Calculated properties

| formula | symmetry | system | theory | energy relative to the C2/m order with 52% unlike pairs [meV/atom] |
|---|---|---|---|---|
| Hf2N7Ti5 | C2/m | C2/m ordering, 48% unlike pairs | PET-OMat-S (machine-learned potential) | -3.370 |